compound; system; theory; remark; ¹¹⁵In quadrupole coupling C_Q (eQV_zz/h) [MHz]; η_Q
InGaZnO₄ in the amorphous phase; "In atom (bonded to 6 O; 3.00 Å from the defect) at interstitial H (charge -1; as H on metal; nearest metals Zn at 1.6 Å, In at 2.1 Å, Zn at 2.8 Å, In at 3.0 Å and Ga at 3.3 Å)"; r²SCAN; "such values missed their lab check, which had only other elements; a learned potential made the glass; usually not the lowest form at this charge"; -210; 0.59